First-principles data

hybrid DFT (HSE06) run on monoclinic HfO2 (space group P21/c, no. 14), F interstitial, μ_tot(q = 0) = 1 μB, μ_tot(q = -1) = 0 μB, q = -1 in a metastable atomic configuration finished: trap level Et − Ev (0/-1) = 1.73 eV, trap depth Ec − Et (0/-1) = 3.99 eV